crystal, case, theory, remark, result
amorphous In-Ga-Zn oxide (In:Ga:Zn = 2:3:1), "O atom (bonded to 1 In and 2 Ga; 3.59 Å from the defect) at an O vacancy holding one H (charge +1; as H on metal; the missing O was bonded to 1 In and 2 Ga; nearest metals Ga at 1.8 Å, In at 2.2 Å, Ga at 2.5 Å, Ga at 3.4 Å and Ga at 3.8 Å)", HSE06 on r2SCAN geometries, such values missed their lab check; a learned potential made the glass, ¹⁷O quadrupolar coupling constant C_Q 5.03 MHz
"aqueous cleavage of the Zn-O bond of Zn(OH)(H2O)2-OIn(OH)2(H2O) (a cluster model of an oxide of In, Ga, Zn or Sn, such as IGZO or ITO) by water", "hydrolyzed in pure water, 3 more waters included explicitly", LC-ωPBE-D3(BJ)/SMD//B3LYP-D4, "this method missed its lab check; includes the metal's uptake of water; the metal may hold too few waters; forms with a further bridge, which can be much lower, were left out", "Gibbs free energy of the reactant complex relative to the separated reactants at 25 °C -14.4 kJ/mol; ΔG‡ (Zn–O cleavage, 25 °C, vs. separated reactants) 28.9 kJ/mol; ΔG(separated reactants → product complex) at 25 °C 5.7 kJ/mol"